First-principles data

formula & space group & method & density of states at the Fermi level [per eV per atom] \\
\hline
Ca2Pt4AgGa3 & P-4m2 & DFT-r2SCAN & 0.35 \\